DFT results

## Sr₂Fe₂OS₂Cl₂ [I4/mmm], uniaxial strain ∥ [001]: +2%
r2SCAN+SOC results
total magnetic moment per atom: 0.9 Bohr magnetons per atom

## FeTaF₆ [Fm-3m], uniaxial strain ∥ [001]: -2%
HSE06 results
total magnetic moment per atom: 0.4 Bohr magnetons per atom

## FePb₂ [Fmmm]
LDA results
total magnetic moment per atom: 0.0 Bohr magnetons per atom

## DyRuAsO [P4/nmm]
PBEsol results
total magnetic moment per atom: 1.2 Bohr magnetons per atom

## Gd2Mn2Si5Ge [Amm2]
HSE03 results
total magnetic moment per atom: 1.9 Bohr magnetons per atom

## V₃InO₆ [R3]
LDA results
total magnetic moment per atom: 0.6 Bohr magnetons per atom

## CrIn2SbO8 [Cmmm]
PBEsol results
total magnetic moment per atom: 0.1 Bohr magnetons per atom

## SrCr₂C₂ [I4/mmm]
N12 results
total magnetic moment per atom: 0.0 Bohr magnetons per atom

## SrMn₂Bi₂ [P-3m1]
HISS results
remark: not the ground state
total magnetic moment per atom: 2.0 Bohr magnetons per atom

## Sr₂Mn₄PbGe₃ [Amm2]
LDA results
total magnetic moment per atom: 0.8 Bohr magnetons per atom

## hcp cobalt [P6₃/mmc], applied [1-100]–[0001] shear of +1.5%
PBEsol+SOC results
total magnetic moment per atom: 1.6 Bohr magnetons per atom
measured: unstrained Co (hcp, P63/mmc): saturation moment per atom 1.71 μB

## Ni₉CuAg₂ [C2/m]
r2SCAN results
total magnetic moment per atom: 0.5 Bohr magnetons per atom

## Fe₅Ga [Cmmm], ε_biax = -1.6% in the (001) plane
PBEsol results
total magnetic moment per atom: 1.8 Bohr magnetons per atom

## ordered MgMnSi₀.₇₅Ge₀.₂₅ [I4mm], +1.5% strain along the [110] axis, no transverse cell relaxation
r2SCAN results
remark: not the ground state; doubtful: the cells may be in different spin or electronic states, so their differences needn't come from the stated change
total magnetic moment per atom: 0.9 Bohr magnetons per atom

## ScPt2Ni [Cmmm]
LDA results
total magnetic moment per atom: 0.0 Bohr magnetons per atom

## VFe [Pm-3m]
LDA results
total magnetic moment per atom: 0.3 Bohr magnetons per atom
measured: saturation moment per atom 0.49 μB (CuZn type, 0 K, ordered state)